* EtOH adsorbed on Cu(100), with half a layer of Cl in fourfold hollows (c(2×2)), coverage 0.99 per nm², intact: r2SCAN+rVV10 smallest interatomic distance between non-bonded adsorbate H and surface Cl atoms 2.71 Å